Computed values

Formula & Symmetry & Case & Method & Computed electronic band gap [eV] \\
\hline
W3GeSi5 & #8 & uniaxial [010] strain of +3%, laterally clamped & revTPSS & 0.00 \\